DFT results

C₁₂H₉NOS₂ [No. 14] by SCAN+rVV10 -> directional harmonic mean hole mass ⟨1/mh*⟩⁻¹ 1.904 m₀
C₆H₂B₂Cl₂S₄ [No. 2] by PBEsol+D3(BJ) -> directional harmonic mean hole mass ⟨1/mh*⟩⁻¹ 1.212 m₀
aluminium tetraoxycarbide (Al₄CO₄) [No. 36], +6.75% [010]/[100] shear strain by HSE (remark: doubtful) -> directional harmonic mean hole mass ⟨1/mh*⟩⁻¹ 4.692 m₀
LiNbCoAl [F-43m] by DFT-LDA -> directional harmonic mean hole mass ⟨1/mh*⟩⁻¹ 0.346 m₀
CaIn2Te4 [I422], -4.5% biaxial strain in the (001) plane, other dimensions held by revTPSS -> directional harmonic mean hole mass ⟨1/mh*⟩⁻¹ 0.400 m₀
Nb3VO8F4 [Pmm2], on the lattice of TaNb3O8F4 by r²SCAN (remark: doubtful) -> directional harmonic mean hole mass ⟨1/mh*⟩⁻¹ 1.678 m₀
PtSeO₄ [No. 63], external pressure of 7.5 GPa by r²SCAN+rVV10 -> directional harmonic mean hole mass ⟨1/mh*⟩⁻¹ 1.962 m₀
C₁₀H₁₄O₄Pd [No. 2] by rVV10 -> directional harmonic mean hole mass ⟨1/mh*⟩⁻¹ 2.046 m₀
Au₂ScInS₄ [No. 17] by r²SCAN -> directional harmonic mean hole mass ⟨1/mh*⟩⁻¹ 0.681 m₀
C4H4I2ZnN2 [Imma], at 6 GPa by r²SCAN+D3(BJ) -> directional harmonic mean hole mass ⟨1/mh*⟩⁻¹ 0.446 m₀
InAlSe₃ [No. 36] by HLE17 (remark: doubtful) -> directional harmonic mean hole mass ⟨1/mh*⟩⁻¹ 0.983 m₀
Ba2LaNbO6 [C2/m], +1.5% shear strain between [010] and [100] by r²SCAN (remark: doubtful) -> directional harmonic mean hole mass ⟨1/mh*⟩⁻¹ 1.964 m₀
LiNGeO [R-3] by mBJ -> directional harmonic mean hole mass ⟨1/mh*⟩⁻¹ 1.637 m₀
NaBrF₆ [No. 166] by GGA-PBEsol -> directional harmonic mean hole mass ⟨1/mh*⟩⁻¹ 4.055 m₀
Au₃NbSe₃Te [No. 160] by GGA-PBEsol -> directional harmonic mean hole mass ⟨1/mh*⟩⁻¹ 0.359 m₀, G_Hill 18.66 GPa, Hill Young's modulus EH 47.58 GPa, elastic modulus C11 62.29 GPa, elastic modulus C12 22.42 GPa
RbKCu₂C₄ [No. 115], external pressure of 4 GPa by MGGAC -> directional harmonic mean hole mass ⟨1/mh*⟩⁻¹ 3.154 m₀
face-centered cubic argon, external pressure of 1.5 GPa by rVV10 (remark: doubtful) -> directional harmonic mean hole mass ⟨1/mh*⟩⁻¹ 1.778 m₀
MgCd₂Zn₄Te₇ [No. 160], external pressure of 1 GPa by r²SCAN -> directional harmonic mean hole mass ⟨1/mh*⟩⁻¹ 0.323 m₀
FrCsAu₆Se₄ [No. 12] by r²SCAN -> directional harmonic mean hole mass ⟨1/mh*⟩⁻¹ 0.628 m₀
Pb₃P₂Se₆ [No. 147], under uniaxial strain of -2% in the [11̄00] direction by r²SCAN -> directional harmonic mean hole mass ⟨1/mh*⟩⁻¹ 0.329 m₀, energy difference ΔE with respect to the unstrained lattice 0.904 meV atom⁻¹, uniaxial stress (tension positive) -0.481 GPa
KH₂PO₃S [No. 8], under biaxial strain of +3% in the (001) plane by vdW-DF (remark: doubtful) -> directional harmonic mean hole mass ⟨1/mh*⟩⁻¹ 7.944 m₀
manganese diiodide (MnI₂) [No. 12], constrained to the MnAt₂ lattice by r²SCAN+rVV10 -> directional harmonic mean hole mass ⟨1/mh*⟩⁻¹ 0.780 m₀, maximum local spin moment 4.651 μB [observed: unstrained MnI2 (trigonal, P-3m1): ordered moment 4.6 μB (for Mn, 1.3 K)]
B-tantalum(V) oxide, under biaxial strain of -2% in the (100) plane by r²SCAN -> directional harmonic mean hole mass ⟨1/mh*⟩⁻¹ 3.784 m₀, energy difference ΔE with respect to the unstrained lattice 9.786 meV atom⁻¹, average in-plane stress (tensile positive) -6.347 GPa
SiO2 [P212121], +1% biaxial strain in the (001) plane, other dimensions held by r²SCAN -> directional harmonic mean hole mass ⟨1/mh*⟩⁻¹ 1.764 m₀